With vdW-DF2, we obtain for SrMgTiPt2 (I-4m2) (remark: without LO-TO splitting) a highest Γ-point phonon frequency of 283 1/cm.